{"formula": "NaMo3Se3", "sg": "P63/m", "case": "(0001) surface, 11.3 Å film", "xc": "vdW-DF-cx", "work function [eV]": 4.39}
{"formula": "Ni1 Pt1 Si2", "case": "(110) film, about 9 Å thick, with Co for the outermost Ni", "xc": "PBEsol", "work function [eV]": 5.02}